At the r2SCAN meta-GGA level, B-doped SiGe (F-43m, 3.7×10²⁰ cm⁻³, 1.56% of Ge sites substituted) (ordered alloy, periodic dopants in charge state q = 0, undoped lattice parameters from r2SCAN, w/o SOC) (remark: not checked against measurements) shows a Fermi level below the valence band edge (undoped host with as many holes in rigid bands) of 0.190 eV and a density of states at the Fermi level (undoped host with as many holes in rigid bands) of 3e+21 per eV per cm³.
At the r2SCAN+rVV10 level, polar orthorhombic (Pca21) Hf0.5Zr0.5O2 with La on 6.25% of the cation sites and compensating vacancies on 1.56% of the O sites ((001) film at -2% biaxial strain, one quasi-random Hf15Zr15La2O63 cell) (remark: not checked against measurements) shows a mean static permittivity (at fixed strain) of 25.1, a static permittivity normal to the film (at fixed strain) of 32.9, a mean optical permittivity of 4.88, a static permittivity along the long axis a (at fixed strain) of 19.7, a static permittivity along b (at fixed strain) of 22.7 and a static permittivity along the polar axis c (at fixed strain) of 32.9.